crystal  space group  case  method  remark  result
TaIrSi  No. 62  neutral Ta vacancy, calculated in a cell of 24 atoms  PBEsol  -  density of states within about 0.4 eV of the Fermi level 0.468 states/eV per atom
LaPtSb  P63mc  neutral La interstitial, 24-atom cell  LDA  -  density of states within about 0.4 eV of the Fermi level 0.467 states/eV per atom
Mg4Pt5Sn6  No. 8  -  r2SCAN+D3(BJ)  -  density of states within about 0.4 eV of the Fermi level 0.376 states/eV per atom
IrRhCuSi  No. 216  Pd replacing Cu, 1 out of 8  LDA  -  density of states within about 0.4 eV of the Fermi level 0.521 states/eV per atom
AuCuSn2  No. 148  -  LDA  -  density of states within about 0.4 eV of the Fermi level 0.346 states/eV per atom
PtNiCuAl3  No. 156  neutral Al vacancy (next to 6 Al, 3 Cu, 2 Ni and 3 Pt), calculated in a cell of 36 atoms  HSE06  -  density of states within about 0.4 eV of the Fermi level 0.192 states/eV per atom
ordered Sr0.5Ca0.5Ga2  No. 216  neutral Sr vacancy, calculated in a cell of 48 atoms  optB88-vdW  doubtful  density of states within about 0.4 eV of the Fermi level 0.555 states/eV per atom
Sr2Ti2O5  P4/mmm  -  r²SCAN  -  density of states within about 0.4 eV of the Fermi level 0.327 states/eV per atom
CaCoNiGe2  I-4m2  neutral Ge vacancy, 25-atom cell  PBEsol  -  density of states within about 0.4 eV of the Fermi level 0.736 states/eV per atom; spin polarisation near the Fermi level -0.17 %; net spin moment of the cell 1.91 μB; largest spin moment on one atom 0.333 μB
Ba2TaRuO6  No. 65  Cl replacing O (next to 2 Ru), 1 out of 18  r²SCAN  -  density of states within about 0.4 eV of the Fermi level 0.115 states/eV per atom; spin polarisation near the Fermi level -37.73 %; net spin moment of the cell 2 μB; largest spin moment on one atom 0.776 μB
Si2CGe  No. 35  neutral C vacancy (site 2 of 2), calculated in a cell of 32 atoms  PBEsol  -  density of states within about 0.4 eV of the Fermi level 0.136 states/eV per atom
Fe3Sn2Ge  No. 191  -  revTPSS  not the ground state  density of states within about 0.4 eV of the Fermi level 0.697 states/eV per atom; spin polarisation near the Fermi level -18.30 %; largest spin moment on one atom 2.196 μB
Nb2Ru  No. 69  -  vdW-DF3-opt2  doubtful: the average over energy may be far from the value at the Fermi level itself, and can even change the other way  density of states within about 0.4 eV of the Fermi level 0.903 states/eV per atom
Hf4Ti3C2N5  No. 160  -  MS0  -  density of states within about 0.4 eV of the Fermi level 0.298 states/eV per atom
La4SnSb2  No. 122  -  HSE06  -  density of states within about 0.4 eV of the Fermi level 0.778 states/eV per atom
SrPd4Ag  No. 216  Ba replacing Sr, 1 out of 4  MS1  -  density of states within about 0.4 eV of the Fermi level 0.626 states/eV per atom
Y2Co3Ge  No. 194  neutral Y vacancy, calculated in a cell of 36 atoms  r²SCAN  -  density of states within about 0.4 eV of the Fermi level 0.598 states/eV per atom; spin polarisation near the Fermi level -32.14 %; net spin moment of the cell 20.48 μB; largest spin moment on one atom 1.627 μB
SnPt4Se10  No. 164  S replacing Se (site 5 of 5), 2.5% S substitution  GFN1-xTB (tight binding)  doubtful: differences from other cells or methods may come from unequal k-meshes, smearings or other settings  density of states within about 0.4 eV of the Fermi level 0.448 states/eV per atom
Ni2Cu2Al3  R3m  Pd substituting for Ni (site 2 of 2), 25% Pd  r²SCAN  -  density of states within about 0.4 eV of the Fermi level 0.468 states/eV per atom
Cu3PS4  P-43m  neutral S-on-Cu antisite, 32-atom cell  AM05  -  density of states within about 0.4 eV of the Fermi level 0.285 states/eV per atom
Sr2Pt6BSb  R-3m  -  HSE12  -  density of states within about 0.4 eV of the Fermi level 0.240 states/eV per atom
TiCu5  No. 216  neutral Ti-on-Cu antisite defect (16-fold site), calculated in a cell of 24 atoms  r²SCAN  -  density of states within about 0.4 eV of the Fermi level 0.833 states/eV per atom
La4SbP2Se  No. 10  neutral interstitial O atom, calculated in a cell of 32 atoms  PBEsol  -  density of states within about 0.4 eV of the Fermi level 0.225 states/eV per atom
Ru2Al3  No. 139  Li replacing Ru, 10% Li substitution  HSE12  -  density of states within about 0.4 eV of the Fermi level 0.182 states/eV per atom